Calculated properties

amorphous ternary oxide containing indium and zinc in a mole ratio of 5 to 1, In atom (bonded to 6 O at 2.11 to 2.59 Å), defect-free, quenched sample 1 | DFT (r2SCAN) (remark: such values missed their lab check, which had only other elements; a learned potential made the glass) | C_Q (e²qQ/h) of ¹¹⁵In -204 MHz | EFG asymmetry parameter η 0.49
RhSi (space group Pnma), oxygen displaced off-center from the silicon lattice site | DFT (PBEsol) (remark: not checked against measurements) | formation energy relative to the most stable O site in the extreme Rh-rich limit, where a native defect has zero formation energy 0.00 eV | formation energy relative to the most stable O site in the extreme Si-rich limit, where a native defect has zero formation energy 4.17 eV | relative formation energy of O (most stable site = 0) at chemical potentials midway between the two limits 1.16 eV
ScAl3 (space group Pm-3m), N atoms randomly occupying interstitial sites, 12.0 per 100 lattice sites | DFT (PBEsol) | Fermi-level DOS per atom 0.35 states/(eV atom)
an adatom of Al on free-standing monolayer 2H-WSe2 | r2SCAN+rVV10 (remark: not checked against measurements) | binding energy of the free neutral atom to the sheet (positive if bound) 1.02 eV
Cu (space group Fm-3m), in shear on (001) along [110], other stresses relaxed | DFT (r2SCAN) (remark: past the first instability in r2SCAN) | d(Cu–Cu) (most elongated Cu–Cu bond, shear strain γ = 17.5%) 2.745 Å | d(Cu–Cu) (most elongated Cu–Cu bond, shear strain γ = 21%) 2.795 Å | d(Cu–Cu) (most elongated Cu–Cu bond, shear strain γ = 24.5%) 2.846 Å | d(Cu–Cu) (most elongated Cu–Cu bond, shear strain γ = 28%) 2.897 Å
alpha-quartz SiO2 (space group P3_221), C_O-P_Si complex, charge +1, spin 1, about C1 symmetry, nucleus: O with 2 Si at 1.60 to 1.62 Å, 2.79 Å from the atom with the most spin | DD-PBE0 on HSE06 geometries | ¹⁷O hyperfine coupling (A_xx + A_yy + A_zz)/3 -1.41 MHz | oxygen-17 anisotropic hyperfine constant b, defined by A∥ = a + 2b -1.90 MHz | ¹⁷O NQCC -5.38 MHz | Voronoi atomic spin population ρ 0.022 electrons
NbC (space group Fm-3m), (100) cleavage, cut between atomic planes 2.24 Å apart, with Nb and C outermost on both sides | DFT (r2SCAN) | decohesion energy without relaxation at a separation of 0.15 Å beyond the equilibrium interplanar spacing 0.186 J/m2 | decohesion energy without relaxation at a separation of 0.3 Å beyond the equilibrium interplanar spacing 0.598 J/m2 | decohesion energy without relaxation at a separation of 0.4 Å beyond the equilibrium interplanar spacing 0.916 J/m2 | decohesion energy without relaxation at a separation of 0.45 Å beyond the equilibrium interplanar spacing 1.076 J/m2 | decohesion energy without relaxation at a separation of 0.6 Å beyond the equilibrium interplanar spacing 1.542 J/m2 | decohesion energy without relaxation at a separation of 0.8 Å beyond the equilibrium interplanar spacing 2.084 J/m2
TiF2 adsorbed on the TiSi2 (131) facet terminated by silicon and titanium (C54 structure, a axis shortest, c axis longest) | optB88-vdW//rev-vdW-DF2 (remark: the same calculation in rev-vdW-DF2 missed its lab check) | formation energy E_f with respect to solid titanium and gaseous HF and H2 -5.39 eV
AlNi (space group Pm-3m), slip on (110) with slip vector [001], under 2% tensile biaxial strain in the plane | RPBE on r2SCAN geometries (remark: not checked against measurements) | γ_us (normal and lateral relaxation) 636 mJ/m²
interstitial H in the Si4O5N2/Si(001) interface region, 4.3 Å into the amorphous Si4O5N2 from interface 1, bonded to 1 N at charge +1, bonded to 1 Si at charge -1, Fermi level at the VBM of Si, against H2 molecules | DFT (r2SCAN) (remark: one site in one model; not checked against measurements) | E_f (q = +1) 0.97 eV | E_f (q = 0) 2.28 eV | E_f (q = -1) 1.64 eV
amorphous In-Ga-Zn-O (In:Ga:Zn = 2:1:2), Zn atom (bonded to 5 O; 3.38 Å from the defect) at interstitial H (charge +1; as a hydroxyl; nearest metals Ga at 2.3 Å, Zn at 2.4 Å, Ga at 2.5 Å, Ga at 2.9 Å and In at 3.3 Å) | DFT (r2SCAN) (remark: not checked against measurements; a learned potential made the glass; includes a lasting rearrangement of the glass; without the cell's charged background, about 0.2 eV higher per unit of positive charge; with the core hole its sign may differ) | initial-state Zn 1s core-level shift (CLS) from the mean Zn binding energy in the defect-free film -0.17 eV | Zn 1s binding energy shift without final-state effects, relative to the same atom in the absence of the defect -0.04 eV
cluster of 5 Ir atoms on Ir(111), lowest form found, unreacted with the surface | r2SCAN+rVV10 (remark: this method missed its lab check; a larger cell may hold a lower, longer shape) | reaction energy for cluster(N) → cluster(N−1) + isolated adatom, all adsorbed 1.59 eV
1T-SnS2 (monolayer, free-standing), defect: H adatom | hybrid DFT (HSE06) (remark: not checked against measurements) | binding energy of the free neutral atom to the sheet (positive if bound) 1.34 eV
β-Si3N4(0001) with 6.0 NH2 and 6.0 NH per nm², band of the antisymmetric N-H stretch of weakly hydrogen-bonded NH2 bonded to Si (2 modes per cell) at the reacting site before the step N-H* + SiMe3Cl → N-SiMe3* + HCl, 1.5 nm² cell | DFT (PBEsol) (remark: such values missed their lab check in r2SCAN+rVV10) | intensity-weighted ⟨ν̃_harm⟩ 3509 cm-1
amorphous InGaZnO4 of low density (4.75 g/cm³), O atom (bonded to 1 In and 2 Ga at 1.84 to 2.42 Å), defect-free, quenched sample 1 | LAK on r2SCAN geometries (remark: such values missed their lab check; a learned potential made the glass) | C_Q(¹⁷O) 4.47 MHz
amorphous ternary oxide containing gallium and zinc in a mole ratio of 1 to 5, O atom (bonded to 4 Zn; 3.57 Å from the defect) at an O vacancy (charge +2; the missing O was bonded to 4 Zn; nearest metals Zn at 2.1 Å, Zn at 2.3 Å, Zn at 2.3 Å, Zn at 2.4 Å and Zn at 2.9 Å) | DFT (r2SCAN) (remark: not checked against measurements; a learned potential made the glass; without the cell's charged background, about 0.2 eV higher per unit of positive charge; with the core hole its sign may differ) | initial-state O 1s core-level shift (CLS) from the mean O binding energy in the defect-free film 0.75 eV | O 1s binding energy shift without final-state effects, relative to the same atom in the absence of the defect 0.19 eV
β-ZrF4(100) plus one ZrF4 formula unit, reaction Zr* + 4 F* + 4 HCl(g) → ZrCl4(g) + 4 HF(g) at the added Zr atom (originally bonded to 6 F), 1.54 nm² cell | ωB97M-V//r2SCAN+rVV10 (remark: r2SCAN+rVV10 missed its lab check on which materials etch) | net reaction energy per atom removed 2.92 eV
Si2Cl6 on Mo(110) precovered with 0.5 ML O in threefold hollow sites, (2×1) cell, coverage 0.89 per nm², intact | r2SCAN+rVV10 (remark: at best metastable, as a reacted form is lower in r2SCAN+rVV10) | slab deformation energy 0.01 eV | deformation energy of the adsorbate 0.10 eV | adsorbate-surface interaction energy E_int at the adsorbed geometry -0.91 eV | change in nonlocal dispersion energy on adsorption -0.66 eV
the gas-phase dissociative electron attachment e⁻ + RhCp(CO)(PMe3) → Rh(CO)(PMe3) + Cp⁻ | B2GP-PLYP-D3(BJ)//ωB97X-D3(BJ) (remark: not checked against measurements) | thermodynamic threshold energy at 0 K 2.25 eV
amorphous Al2O3 capped with amorphous ZrO2, O atom (bonded to 3 Zr at 2.09 to 2.20 Å; 3.2 Å from the defect's centre; 2.5 Å into the amorphous ZrO2 from the interface) at an O vacancy (charge +2; 0.3 Å into the amorphous Al2O3 from the interface) in a stack | hybrid DFT (HSE06) (remark: one small model of the interface; includes a wider rearrangement of the stack; atoms move off their sites; the defect has rebonded away from its first site) | ground-state intrinsic atomic orbital (IAO) charge on the oxygen atom -0.82 e
the aqueous conversion of [Ru(C3H6NO2)(H2O)4]²⁺ (octahedral, doublet, ligand bound by 1 amine N and 1 carboxyl O) to [Ru(C3H7NO2)(OH)(H2O)4]²⁺ (octahedral, doublet, ligand bound by 1 carboxyl O, protonated at amine N), balanced by liquid water; ligand, in any protonation state: L-alaninate | PBE0-D3(BJ)/SMD//B3LYP-D4 with no outer waters (remark: not checked against measurements) | ΔG⦵ at 25 °C 25.2 kJ/mol
Ir interstitial in a-Ti35Al15N50, relaxed from the largest voids, mean over sites | DFT (r2SCAN) (remark: a learned potential made the glass) | atoms-in-molecules (AIM) charge on Ir at the saddle of the easiest diffusion jump -1.38 e | QTAIM atomic volume of Ir at the saddle point of the hop with the smallest migration barrier 24.8 Å3 | magnetic moment of Ir at the saddle point of the lowest-barrier hop 0.0 μ_B | Ir nearest-neighbor distance in the transition state of the easiest hop 2.20 Å
amorphous In-Ga-Zn oxide (In:Ga:Zn = 2:3:1), Ga atom (neighbours O at 1.82, 1.84 and 1.94 Å; nearest metal In at 3.14 Å; 1.57 Å from the defect) with the most spin in its sphere at an O vacancy (charge +1; the missing O was bonded to 2 In and 1 Ga; nearest metals Ga at 1.6 Å, In at 2.5 Å, In at 2.6 Å, Zn at 2.9 Å and Ga at 2.9 Å) | DFT (r2SCAN) (remark: a learned potential made the glass; this form is never the stable one in HSE06) | local s spin magnetization inside the PAW sphere 0.102 electrons | p-orbital spin population in the atom's PAW sphere 0.097 electrons | net spin of d character in the atom's projector augmented-wave sphere 0.011 electrons
wurtzite AlN co-doped with Mg (25% of cation sites) and V (12.5% of cation sites), stress-free, one quasi-random Al30Mg12V6N48 cell | DFT (PBEsol) (remark: not checked against measurements) | cell parameter a 3.188 Å | c-axis length 5.025 Å